Calculated properties

According to r²SCAN, Ba2CdNi (R3m, #160) (remark: without LO-TO splitting) has an ω_max(Γ) of 145 1/cm.
At the GGA-PBEsol level, SnZnZr2 (I4/mmm, #139) (remark: without LO-TO splitting) shows an ω_max(Γ) of 219 1/cm.
At the GGA-PBEsol level, SSe3Zn4 (P3m1, #156) (remark: without LO-TO splitting) shows an ω_max(Γ) of 314 1/cm.
According to GFN1-xTB (tight binding), SnW4S3Se7 (P3m1) (remark: without LO-TO splitting) has an ω_max(Γ) of 357 1/cm.
At the r²SCAN level, CuAu-ordered AlGaN2 (12 GPa) (remark: without LO-TO splitting) shows an ω_max(Γ) of 755 1/cm.
According to PET-OMat-S (machine-learned potential), AsCdSbSn (R3m, #160) (remark: without LO-TO splitting) has an ω_max(Γ) of 208 1/cm.
At the HSE06+D3(BJ) level, F (I4/m) (at 0.5 GPa) (remark: without LO-TO splitting) shows an ω_max(Γ) of 1099 1/cm.
At the PET-OMat-S (machine-learned potential) level, Mo4Nb2PtRu (Pmmm, #47) (remark: without LO-TO splitting) shows an ω_max(Γ) of 327 1/cm.
At the DFT-LDA level, Al5Pt (P-3m1, #164) (remark: without LO-TO splitting) shows an ω_max(Γ) of 360 1/cm.
According to HSE12s, Sc2ZrN3 (Immm) (remark: without LO-TO splitting) has an ω_max(Γ) of 577 1/cm.
According to GGA-PBEsol, Ag2Pd3Zn (P4/mmm) (remark: without LO-TO splitting) has an ω_max(Γ) of 227 1/cm.
At the MACE-MPA-0 (machine-learned potential) level, Ca2MgN2 (C2/m, #12) ((001) plane strained biaxially by +0.5%) (remark: without LO-TO splitting) shows an ω_max(Γ) of 521 1/cm.